Formula; Space group; Case; Theory; Result
LiO₆Si₂V pyroxene(110); -; thickness t = 12.5 Å; r²SCAN; specific surface energy 0.91 J/m^2
D019 Ir₃W; P6₃/mmc; Pt replacing Ir, 1 of 18 replaced; HSE; mean density of states in a window of roughly ±0.4 eV centred on EF 0.452 states/eV per atom